Simulation summary

trigonal NaY2NS2 (P-3m1)
functional: r2SCAN
formation energy: -2.0 eV/atom

rhombohedral Li24AgNb7O32 (R3m)
functional: r2SCAN
magnetic moment: 0.0 μB/atom

monoclinic NbPdTe2 (P21/c)
functional: r2SCAN+rVV10
barrier to sliding: 5.31 meV/Å²
barrier to sliding, at the harder gap if there are two: 5.31 meV/Å²

monoclinic CaLaCoNbO6 (Pc)
functional: HSE06
theoretical least direct gap: 3.90 eV
theoretical band gap with spin-orbit coupling: 3.77 eV

cubic W15Mo16Mn (F-43m)
functional: r2SCAN
volume: 16 Å³/atom

trigonal PbAl2Ge2O8 (P-3)
functional: HSE06
theoretical band gap: 5.2 eV

monoclinic Hf2ZrO(0 2 1) (Cc)
functional: r2SCAN
surface energy: 1.9 J/m2

cubic Ti2MoIr(3 1 1) (Fm-3m)
functional: LDA
surface energy: 3.0 J/m2